Computed values

Crystal, Space group, Case, Functional, Result
Tl2CO3, C2/m, "(001) surface, 6.4 Å film", r2SCAN+rVV10, electron affinity (EA) 2.34 eV
HfNb2C2, No. 12, -, r2SCAN+SOC, electronic DOS in a window of about ±0.4 eV centered on the Fermi energy 0.312 states/eV per atom